DFT results

Task: estimate the HSE result for Ti on Al's site next to Y on Al's site in wurtzite AlN in P63mc (charge 0, spin 1/2, about Cs symmetry, nucleus: Ti with 4 N at 1.96 to 2.05 Å, part of the defect and with the most spin) (remark: transition-metal guests' couplings missed their lab check; the orbital term is left out, and may be large).
Answer: axial component of the ⁴⁷Ti hyperfine tensor, (A∥ − a_iso)/2 13.0 MHz

Task: estimate the r2SCAN on HSE06 geometries result for Ti replacing Ga (Ti_Ga) in zincblende gallium(III) phosphide in F-43m, no. 216 (charge -1, spin 1, about Td symmetry, nucleus: Ti with 4 P at 2.45 Å, part of the defect and with the most spin) (remark: transition-metal guests' couplings missed their lab check; the orbital term is left out, and may be large; in a test radical the isotropic part was over 25% off the all-electron value).
Answer: axial component of the ⁴⁷Ti hyperfine tensor, (A∥ − a_iso)/2 0.00 MHz